{"formula": "Al5Ga3P4As4", "sg": "P1", "xc": "GFN1-xTB (tight binding)", "remark": "doubtful: it includes the strain energy of another functional's geometry", "mixing enthalpy with respect to C2/m Al2PAs and C2/m Ga2PAs [meV atom⁻¹]": -41.74}